{"formula": "α-cristobalite SiO2(101) slab bearing 4.9 single silanols (≡Si-OH) per square nanometer of surface", "case": "band of the bend of CH bonded to two C and Hf (mixed with the C-C stretch of CH bonded to two C and Hf; the 4th highest in wavenumber of 6 such; 2 modes per cell) at the reacting site before the step O-Hf(C5H5)(NMe2)(OH)* + H2O → O-Hf(C5H5)(OH)2* + HNMe2 (earlier: HfCp(NMe2)3 binds at O-H and loses NMe2 as HNMe2, then H2O replaces the grafted group's NMe2 with OH, releasing HNMe2), slab model with a cell area of 1.6 nm²", "xc": "rev-vdW-DF2", "remark": "not checked against measurements", "infrared intensity (per cell, field normal to the surface) [km/mol]": 51}